Calculated properties

| Formula | Symmetry | System | measured | Functional | Result |
|---|---|---|---|---|---|
| cubic niobium metal(111) | Fd-3m | t_film = 15.4 Å | bulk Nb (Im-3m): band gap 0 eV (a metal, no gap) | HSEsol | computed bandgap 0.0 eV |
| Ti8AgPdZn2 | I4/mmm | - | - | PET-OMat-S (machine-learned potential) | bulk modulus B 109 GPa |